Simulation summary

When a surface W atom (bonded to 10 W, and to 2 Cl of the adsorbate; 0.1 Å above the adsorbate-free surface's top heavy atom) beside the adsorbed product of the step MoCl3* → MoCl2* + Cl* (earlier: MoCl5 dissociates at its bond to Cl, then the fragment gives Cl to the face) on clean W(110) (coverage 0.88 per nm²) is calculated with PBEsol ΔSCF on r2SCAN+rVV10 geometries (remark: its lab check passed, but had no case like this; one Cl had left the Mo atom beforehand, which the equation doesn't show; the product may have lower forms), the core-level W 4f7/2 binding energy (from the Fermi level, calibrated to one measured line) is 31.47 eV and the core-level W 4f7/2 binding-energy shift (relative to the substrate's own line) is 0.08 eV.